compound & symmetry & system & functional & configuration coordinate displacement ΔQ for the +1/0 transition [amu^½ Å] & ΔR_max between charge states +1 and 0 [Å] \\
\hline
m-HfO2 & - & Co interstitial defect, total magnetic moment 2 μB for q = +1 and 1 μB for q = 0, metastable configuration at q = +1 & HSE06 hybrid DFT & 4.45 & 0.28 \\
beta-Si3N4 & No. 176 & O interstitial defect, total magnetic moment 1 μB for q = +1 and 0 μB for q = 0, metastable configuration at q = 0 & HSE06 hybrid DFT & 1.32 & 0.16 \\